Computed values

Q: What does PBE0-D3(BJ)//ωB97X-D3(BJ) give for the gas-phase addition Mo((CH3)3CN)2(N(CH3)2)2 + H2O → Mo((CH3)3CNH)((CH3)3CN)(N(CH3)2)2(OH) (remark: not checked against measurements)?
A: The activation enthalpy at 298 K (from separated reactants, singlet path) is 41.8 kJ/mol.

Q: What does harmonic transition-state theory on rev-vdW-DF2 give for AlF₂* dissociation to AlF* + F* at the (110) surface of tungsten (remark: this method missed its lab check on barriers)?
A: The log10 of the forward rate constant in s⁻¹ (200 °C) is 7.7, the log10 of the forward rate constant in s⁻¹ (300 °C) is 8.6, the log10 of the forward rate constant in s⁻¹ (400 °C) is 9.2 and the log10 of the backward rate constant in s⁻¹ (300 °C, per site at unit coverages) is 10.4.

Q: What does ωB97M-V//ωB97X-D3(BJ) give for gaseous TiCpCl2⁻ (triplet, anion of: dichloro(cyclopentadienyl)titanium) (remark: the singlet is spin-contaminated, so the true gap is probably about twice this)?
A: The electronic energy of the singlet relative to the triplet is 0.30 eV.

Q: What does r2SCAN + one-dimensional multiphonon theory with HSE06 coupling give for Os on Zr's site in monoclinic ZrO2 (space group P21/c) (net spin 2 μB at charge 0 and 1 μB at charge -1) (remark: depends on where the coupling is taken; such values missed their lab check badly, and real capture can be far faster)?
A: The direct multiphonon capture cross-section at 300 K (electron capture at charge 0) is 4.9e-15 cm².

Task: estimate the B2GP-PLYP-D3(BJ)//ωB97X-D3(BJ) result for the gas-phase dissociation Mo(EtCp)(CO)2(NO) → Mo(EtCp)(CO)2 + NO (remark: not checked against measurements).
Answer: bond dissociation energy at 0 K 4.01 eV

Q: What does r2SCAN give for migration of the Cu interstitial in cubic diamond (C) (path: the lowest for long-range travel, charge 0)?
A: The migration barrier is 0.21 eV.

Task: estimate the dielectric-dependent r2SCAN hybrid on r2SCAN geometries result for Co on an interstitial site at the 90° Lomer dislocation in Ge (space group No. 227) (Burgers vector 1/2⟨110⟩, line along ⟨110⟩, glide plane (001), core structure: 5/7 ring, one defect per 16.1 Å of line) (remark: the same calculation in r2SCAN missed its lab check in Si; an electronic state is unsure; the crystal between the cell's cores is strongly sheared).
Answer: binding energy to the dislocation (positive if they attract, charge +1) 0.13 eV

Task: estimate the r2SCAN with half a core hole result for an O atom (neighbours Ga at 1.84 Å (which has 4 O), Zn at 2.00 Å (4 O), In at 2.20 Å (6 O), In at 2.44 Å (6 O)) in a-InGaZnO (In:Ga:Zn = 5:1:3) (defect-free, quenched sample 2, 1 eV broadening, energy scale calibrated to ZnO's measured peak) (remark: such values missed their lab check; a learned potential made the glass).
Answer: onset of the O K-edge absorption (where the cross-section reaches 0.25 Mb) 532.15 eV, centroid of the O K-edge absorption (over 528 to 548 eV) 538.64 eV, peak energy of the O K-edge absorption (1st of 2 peaks) 534.0 eV and peak energy of the O K-edge absorption (2nd of 2 peaks) 537.5 eV

Task: estimate the RPBE on r2SCAN+rVV10 geometries result for a shorted capacitor of wurtzite Ga0.67Sc0.33N (0001) between Nb-ended NbN(111) electrodes (8 cation planes thick, ordered alloy with zigzag chains of the rarer cation, rock-salt NbN strained to fit the film, abrupt single-domain model) (remark: not checked against measurements; the electrode is strained by up to 6.2%).
Answer: out-of-plane electric field in the film (negative if it opposes the polarization) -0.9 MV/cm

Q: What does r2SCAN+rVV10 give for a gain peak (mostly the symmetric N-H stretch of NH2 bonded to Hf) in the infrared difference spectrum (after less before, reacting groups only, field normal to the surface, 20 cm-1 line width) of the step O-HfCl3* + NH3 → O-HfCl2(NH2)* + HCl (earlier: HfCl4 binds at O-H and loses Cl as HCl) on alpha-cristobalite SiO₂ (101) surface carrying 4.9 × 10¹⁴ single silanols/cm² (1.6 nm² cell) (remark: not checked against measurements; the product may have lower forms)?
A: The infrared intensity gained (per cell, as that of one line of the same height) is 1.6 km/mol.

Q: What does DD-r2SCAN give for substitutional Ca on the Hf site (Ca_Hf) in monoclinic HfO₂ (space group No. 14) (net spin 0 μB at charge 0 and 1 μB at charge -1, in a metastable form at charge -1) (remark: one charge is never the lowest (negative U); such values missed their lab check)?
A: The vertical emission energy if radiative (electron capture at charge 0) is 0.34 eV.

Q: What does r2SCAN give for the W-Cl complex formed by replacing two Cu atoms with one W and one Cl in Cu (space group No. 225) (108-site supercell, 3.96 Å apart, on lattice sites 3.57 Å apart, sharing no host neighbours) (remark: this method missed its lab check on indium's pairs in Cu and Ag)?
A: The binding energy (positive if they attract) is -0.112 eV.

Task: estimate the HSE06 on r2SCAN geometries result for a Zn atom (bonded to 4 O; 2.83 Å from the defect) at an O vacancy (charge +2; the missing O was bonded to 1 In, 1 Ga and 2 Zn; nearest metals Ga at 2.4 Å, In at 2.5 Å, Zn at 2.5 Å, Zn at 2.8 Å and Ga at 3.2 Å) in underdense amorphous InGaZnO₄ of density 5.53 g/cm³ (remark: such values missed their lab check; a learned potential made the glass).
Answer: quadrupole coupling C_Q of ⁶⁷Zn -27.7 MHz

Task: estimate the HSE06 on r2SCAN geometries result for an O atom (of a hydroxyl; neighbours In at 2.14 Å (which has 5 O), In at 2.20 Å (6 O), Zn at 2.47 Å (5 O); H at 0.994 Å; 0.99 Å from the defect) at interstitial H (charge +1; as a hydroxyl; nearest metals In at 2.5 Å, In at 2.7 Å, In at 2.7 Å, Zn at 2.8 Å and Zn at 3.0 Å) in a-InGaZnO (In:Ga:Zn = 5:1:6) (remark: such values missed their lab check; a learned potential made the glass).
Answer: quadrupole coupling C_Q of ¹⁷O -4.48 MHz and field-gradient asymmetry η 0.79

Task: estimate the PBEsol on r2SCAN geometries result for W at an Ta site in a-Ru₅₀Ta₅₀ (mean over sites) (remark: the same calculation in r2SCAN missed its lab check; a learned potential made the glass; only 1 site gave a value; sites were chosen for an easy hop of the host's atom).
Answer: activation energy of the vacancy hop relative to Ta's own (barrier difference less binding) 0.14 eV

Task: estimate the r2SCAN+rVV10 result for the reaction GaCH3(g) → GaCH3* (adsorption of a growth species) on GaAs (111)A (clean, 2x2 reconstruction) (1.66 nm² cell) (remark: not checked against measurements).
Answer: adsorption energy (negative if bound) -0.94 eV

Q: What does RPBE ΔSCF on r2SCAN+rVV10 geometries give for an S atom (in C2H5S; bonded to C, and to 3 Mo of the surface) of reacted EtSH (split into C2H5S (on Mo) and H (on Mo)) on Mo(110), with half a layer of O in threefold hollows (2×1) (coverage 0.89 per nm²) (remark: not checked against measurements; other products may be lower)?
A: The core-level S 2p3/2 binding-energy shift (relative to S bonded to H and C in gaseous EtSH, after adding the adsorbate-free surface's work function) is -1.95 eV.

Q: What does r2SCAN+rVV10//rev-vdW-DF2 give for Al(C₂H₅)₃F adsorbed on the Al/Ir-terminated IrAl(110) surface (remark: the same calculation in rev-vdW-DF2 missed its lab check; a bond is so stretched that an adsorbate may be little more than its pieces)?
A: The formation energy (against Al(s), CH4(g), HF(g) and H2(g)) is 1.01 eV.

Task: estimate the r2SCAN result for CaZn5 (space group P6/mmm).
Answer: lattice constant a 5.3158 Å and lattice constant c 4.1746 Å
In the lab, CaZn5 (P6/mmm) shows a = 5.39, c = 4.22 Å (D2d).

Q: What does r2SCAN+rVV10 give for the reaction [C2H3O2]* + WF6 → F* + [C2H3O2]WF5* at a full inhibitor layer of acetic acid (bound by AcOH + OH* → C2H3O2* + H2O; 5.4 per nm²), less one molecule per cell, on a-Al₂O₃ (7.2 OH/nm²) (1.11 nm² cell) (remark: not checked against measurements; one patch of a glass that a learned potential made; the reference layer relaxed to a lower form; the slab has a lower form)?
A: The transition-state energy (relative to the separated reactants) is 0.08 eV, the activation barrier (from the adsorbed state) is 0.63 eV and the reaction energy (from the separated reactants to the adsorbed products) is -0.11 eV.

Task: estimate the LAK on r2SCAN geometries result for an O atom (bonded to 2 In and 2 Ga at 1.88 to 2.31 Å) in a-InGaO (In:Ga = 3:1) (defect-free, quenched sample 1) (remark: such values missed their lab check; a learned potential made the glass).
Answer: quadrupole coupling C_Q of ¹⁷O 2.45 MHz

Q: What does harmonic transition-state theory on optB88-vdW//rev-vdW-DF2 give for Al(C₂H₅)I* → AlI* + C₂H₅* on the Al-terminated γ-TiAl (110) surface (remark: the same calculation in rev-vdW-DF2 missed its lab check on barriers)?
A: The log10 of the forward rate constant in s⁻¹ (200 °C) is 8.2, the log10 of the forward rate constant in s⁻¹ (300 °C) is 8.9, the log10 of the forward rate constant in s⁻¹ (400 °C) is 9.4 and the log10 of the backward rate constant in s⁻¹ (300 °C, per site at unit coverages) is 11.5.

Q: What does PBEsol on rescaled r2SCAN geometries give for an unsupported (111) film with a thickness of 1.84 nm, made of CoSi₂ (space group No. 225) (18 atomic layers, both faces Si-terminated and cut 0.77 Å above the next Co layer, with 8.2 F atoms/nm² adsorbed in an ordered layer on the top face) (remark: partly reconstructed from the ideal cut)?
A: The density of states at the Fermi level (per atom of the conductor) is 0.405 states/(eV atom).

Task: estimate the PBE0-D3(BJ) result for gaseous Te(SiMe3)2.
Answer: dipole moment 1.97 D, HOMO energy -5.91 eV, calculated HOMO-LUMO gap 5.57 eV, zero-point energy 587.3 kJ/mol, standard entropy at 298 K 545 J/(mol K) and harmonic wavenumber of the strongest infrared band 841 cm-1